DFT results

cubic AlWTaTi(110) (F-43m), film 6.7 angstroms in thickness by EAM (force field) -> E_surf 1.59 J m⁻²
rhombohedral In5NP2Sb2(11-20) (R3m), film 8.4 angstroms in thickness by r2SCAN+SOC -> EA 4.38 eV
orthorhombic Mn2La3N5(010) (Immm), film 3.7 angstroms in thickness by DFT-r2SCAN (remark: not the ground state) -> E_surf 1.23 J m⁻²
rhombohedral CuCo2Sc4(0001) (R-3m), film 7.0 angstroms in thickness by DFT-HSE06 -> theoretical bandgap energy 0.00 eV
cubic AlCo7 (Fm-3m), substitutional Ir impurity at the Co site (Ir(Co)) (next to 12 Co), 1/28 substitution by DFT-HSE06 -> DOS within ~0.4 eV of EF 0.334 states/eV per atom, spin polarisation near the Fermi level -16.68 %, net μ_spin per cell 44.25 μB, largest local magnetic moment (spin contribution) 1.777 μB
trigonal Pt2RhRu5(11-20) (P3m1), film 6.8 angstroms in thickness by DFT (LDA) -> DOS within ~0.2 eV of EF 1.401 states/eV per atom
rhombohedral CaLi4Sb2(10-11) (R-3m), film 7.9 angstroms in thickness by DFT-HSE06 -> EA 1.56 eV
rhombohedral Cu3Ag2Pt (R3m) by PET-OMat-S (machine-learned potential) -> G_VRH 44.41 GPa, E_Hill 119.9 GPa, elastic stiffness constant C11 211.8 GPa, elastic stiffness constant C12 110.3 GPa, elastic stiffness constant C13 88.04 GPa, elastic stiffness constant C33 204.8 GPa
A15 Mo3Ge, substitutional In impurity at the Mo site (In(Mo)), 1/24 substitution by PET-MAD-S 1.6 (machine-learned potential) -> substitution energy 2.72 eV
Cs2Sr2PAs (P4mm), Si substituting for As, 12.5% Si by LMBJ -> net μ_spin per cell 1 μB
ZrCd (P4/nmm), neutral Cd-on-Zr antisite, 36-atom cell, Cd-rich by DFT-HSE06 (remark: doubtful: it includes the strain energy of another functional's geometry) -> E_form -0.03 eV
orthorhombic Sn2Te3S (Fmm2) by r2SCAN+D3(BJ) -> mean atomic volume 34.2 Å^3/atom
tetragonal PdCs2Cl4 (P4/mmm), substitutional Rb impurity at the Cs site (Rb(Cs)), 8.33% Rb-doped by DFT-PBEsol -> theoretical largest gap near EF 1.759 eV, theoretical energy of the lowest unoccupied state relative to the highest occupied state 1.759 eV
rhombohedral GaMg3Ca2 (R-3m), neutral Ga-on-Mg antisite (Ga(Mg)), 24-atom simulation cell by HISS -> DOS within ~0.4 eV of EF 0.447 states/eV per atom
sanguite (CuKCl3) by OFR2 (remark: not the ground state; doubtful: it includes the strain energy of another functional's geometry) -> E_f -1.24 eV per atom [measured: formation enthalpy = -667 kJ/mol, or -1.38 eV/atom (single crystal, 298.15 K)]
triclinic In7CdP4As3Sb (P1), dopant pair: middle by OFR2 -> theoretical energy of the lowest unoccupied state relative to the highest occupied state 0.000 eV
monoclinic ZrHf3C3N (Cm), neutral N vacancy (V(N)) (next to 3 Hf and 3 Zr), 48-atom supercell, referenced to the pure elements by MS0 (remark: doubtful: it includes the strain energy of another functional's geometry) -> E_form 3.08 eV
tetragonal Ni2Si(100) (P4/nmm), film 5.1 angstroms in thickness by DFT (LDA) -> DOS within ~0.2 eV of EF 0.473 states/eV per atom
tetragonal InAg2Y5 (I4/mcm), neutral O at an interstitial site (O(i)), 32-atom supercell, referenced to the pure elements by DFT-PBEsol -> E_form -6.31 eV
tetragonal SnInAg14 (P4/mmm), neutral Ag vacancy (V(Ag)) (site 1 of 5), 32-atom simulation cell by DFT-HSE06 -> DOS within ~0.4 eV of EF 0.260 states/eV per atom
orthorhombic VAl2O5 (Cmcm) by r2SCAN+D3(BJ)-ATM -> largest local magnetic moment (spin contribution) 0.844 μB
Cu2ZnCl4 (I-42m), (101) surface, 9.5 Å film by SOGGA -> EA 3.80 eV
triclinic Ag4Ni5CoRh2 (P1) by DFT-PBEsol -> DOS within ~0.4 eV of EF 1.260 states/eV per atom, spin polarisation near the Fermi level -46.53 %, largest local magnetic moment (spin contribution) 1.900 μB
EuGa2Al2 (I4/mmm) by DFT-PBEsol -> DOS within ~0.4 eV of EF 0.849 states/eV per atom, spin polarisation near the Fermi level 60.65 %, largest local magnetic moment (spin contribution) 6.794 μB